{"formula": "Pt", "sg": "I4/mmm", "case": "Be substituting for Pt, 1 in 36", "xc": "PET-OMAD-S (machine-learned potential)", "substitution energy E_sub [eV]": -1.2}
{"formula": "rhombohedral In₂Cu₉Ti", "sg": "R3̄m", "case": "Pb_In defect, 1/8 substitution", "xc": "DFT (PBEsol)", "remark": "doubtful", "substitution energy E_sub [eV]": 0.7}